amorphous InGaZnO4, Ga atom (with a share of the trapped electrons; neighbours O at 1.85, 1.88 and 1.94 Å; nearest metal In at 2.69 Å; 3.0 Å from the defect) at interstitial H (charge -1; as a hydroxyl; nearest metals Ga at 2.4 Å, Zn at 2.7 Å, In at 2.7 Å, Ga at 2.9 Å and Ga at 3.0 Å) / LAK ΔSCF on r²SCAN geometries (remark: not checked against measurements; a learned potential made the glass; metals trap two of the electrons, and in HSE06 such forms are almost never as stable as charge +1; includes a lasting rearrangement of the glass; without the cell's charged background, about 0.2 eV higher per unit of positive charge) / core-level Ga 2p binding-energy shift (relative to its element's mean in the defect-free film) -0.60 eV
amorphous-phase Ga₂O₃, Ga atom (with a share of the trapped electrons; neighbours O at 1.90, 1.91 and 1.92 Å; nearest metal Ga at 2.41 Å; 1.71 Å from the defect) at an O vacancy holding one H (charge -1; as H on metal; the missing O was bonded to 3 Ga; nearest metals Ga at 1.7 Å, Ga at 1.9 Å, Ga at 2.3 Å, Ga at 3.4 Å and Ga at 3.6 Å) / LAK ΔSCF on r²SCAN geometries (remark: not checked against measurements; a learned potential made the glass; metals trap two of the electrons, and in HSE06 such forms are almost never as stable as charge +1; without the cell's charged background, about 0.2 eV higher per unit of positive charge) / core-level Ga 2p binding-energy shift (relative to its element's mean in the defect-free film) -0.53 eV
amorphous indium gallium zinc oxide with an atomic ratio of In:Ga:Zn = 1:3:2, Ga atom (neighbours O at 1.81, 1.84, 1.85 and 1.87 Å; nearest metal Zn at 2.99 Å), melt-quench model no. 4, without defects / LAK ΔSCF on r²SCAN geometries (remark: not checked against measurements; a learned potential made the glass) / core-level Ga 2p binding-energy shift (relative to its element's mean in the defect-free film) -0.56 eV
Al₂O₃/Al₀.₂₅Ga₀.₇₅N(0001), Ga atom (bonded to 3 N at 1.97 to 2.01 Å; 1.9 Å from the defect's centre; 5.9 Å into the Al0.25Ga0.75N from the interface at the Ga face (0001) of Al0.25Ga0.75N) at an N vacancy (charge 0; spin moment 1 μB; 6.1 Å into the Al0.25Ga0.75N from the interface at the N face (000-1) of Al0.25Ga0.75N) in a stack / HSE06 ΔSCF (remark: atoms' shifts narrowly missed their lab check; one small model of the interface; the glass has partly ordered; the mean of any spin-split line) / core-level Ga 2p binding-energy shift (relative to the same atom without the defect) -0.45 eV